First-principles data

## Ir(EtCp) adsorbed on Al/Ir-terminated IrAl(110)
rev-vdW-DF2 results
closest Ir(ads)–Al(surf) contact: 2.42 Å
shortest bond from adsorbate Ir to surface Ir: 2.72 Å
longest C-C bond length in the adsorbate: 1.53 Å
longest Ir-C bond length in the adsorbate: 2.28 Å

## Ir(acac)(CO)2 adsorbed on Ir(111) precovered with 11.2 Al per nm², 1.61 nm² cell, acac: acetylacetonate
rev-vdW-DF2 results
remark: the surface itself rearranges; a bond is so stretched that an adsorbate may be little more than its pieces; the layer rearranges into a higher form than its reference, and a lower one may exist; it may split as it lands; the search may have missed a lower arrangement of the layer
closest Ir(ads)–Al(surf) contact: 2.46 Å
closest O(ads)–Al(surf) contact: 1.78 Å
closest C(ads)–Al(surf) contact: 2.09 Å
longest C-C bond length in the adsorbate: 1.53 Å
longest C-O bond length in the adsorbate: 1.48 Å
longest Ir-C bond length in the adsorbate: 1.93 Å